{"compound": "Ba3GeAlSn2", "space_group": "Imm2", "system": "-3% [100] uniaxial strain", "method": "DFT-HSE06", "volume [Å³/atom]": 34}
{"compound": "ScIn3O6", "space_group": "R-3", "system": "cell parameters taken from Y3ScO6", "method": "DFT-PBEsol", "hole mass (harmonic mean over directions) [m_e]": 2.200, "shear modulus (Hill average) [GPa]": 52.19, "Young's modulus (Hill average) [GPa]": 135.2, "elastic constant C11 [GPa]": 190.3, "elastic constant C12 [GPa]": 80.55}